When Tc on Ti's site in rutile TiO2 (P42/mnm) (net spin 0 μB at charge +3 and 1 μB at charge +2) is calculated with DFT (r2SCAN) (remark: depends on the cell's size; such values missed their lab check), the emission FWHM at 0 K for electron capture in charge state +3 is 0.53 eV.